La2BiO2 (I4/mmm), Nb substituting for La, 25% Nb; DFT (PBEsol); near-Fermi-level density of states (DOS, window half-width ≈ 0.4 eV): 0.431 states/eV per atom
Mg5Pd6Sn (P2/m), (001) surface, 6.6 Å film; r2SCAN meta-GGA; near-Fermi-level density of states (DOS, window half-width ≈ 0.2 eV): 0.443 states/eV per atom
Pd2AgSn (P4/mmm), Cd substituting for Pd (next to 8 Pd and 4 Sn), 1 in 16; r2SCAN meta-GGA; cell parameter along the c axis: 8.648 Å; mean distance between the dopant and its 12 nearest neighbours: 2.888 Å; atomic volume change ΔΩ/Ω0: 1.305 %
Cd2Hg4Se3Te3 (Cm), In substituting for Hg (next to 2 Se and 2 Te), 1 in 12; DFT-LDA (remark: doubtful: it includes the strain energy of another functional's geometry); ΔE_sub: -0.20 eV
InPd2Yb2 (No. 127), Cd_In, substituted fraction x = 1/6; DFT (PBEsol) (remark: doubtful); near-Fermi-level density of states (DOS, window half-width ≈ 0.4 eV): 0.360 states/eV per atom
HgI2 (No. 141), 2D form, number of layers: 1; r2SCAN+D3(BJ); harmonic average of the effective mass of holes over crystal directions: 0.740 m0
Ga7P2As5 (I-4m2), neutral As vacancy (site 2 of 3), 28-atom cell, from the pure elements; MACE-MPA-0 (machine-learned potential); E_form: 2.53 eV
Al6Ag(11-20) (No. 166), d_slab = 7.2 Å; r2SCAN meta-GGA; calculated bandgap energy: 0.00 eV